Simulation summary

Formula & Symmetry & System & Method & Remark & Lattice thermal conductivity at 300 K (1e17 defects/cm³) [W/(m K)] & Lattice thermal conductivity at 300 K (1e18 defects/cm³) [W/(m K)] & Lattice thermal conductivity at 300 K (1e19 defects/cm³) [W/(m K)] & Lattice thermal conductivity at 300 K (1e20 defects/cm³) [W/(m K)] & Lattice thermal conductivity at 300 K (1e21 defects/cm³) [W/(m K)] \\
\hline
rutile tin dioxide & P42/mnm & substitutional Li impurity at the Sn site, charge -3, no free-carrier scattering, averaged over directions & r2SCAN + T-matrix and Boltzmann transport & this method missed its lab check on dopants that give free carriers; the defect's scattering is probably a little low & 47.1 & 46.8 & 44.0 & 30.3 & 12.5 \\